Task: estimate the rev-vdW-DF2 result for the elementary step cyclo[C(CH2CH)CH(O)CHCHCHCH]* + O* -> cyclo[C(CHCH)CH(O)CHCHCHCH]* + OH* on the Ru(10-11) surface (remark: this method missed its lab check).
Answer: activation barrier from the separately adsorbed reactants 1.36 eV

Task: estimate the RPBE//rev-vdW-DF2 result for the NH2* + O* → NH* + OH* step on the (111) surface of Mo.
Answer: activation barrier from the separately adsorbed reactants 0.75 eV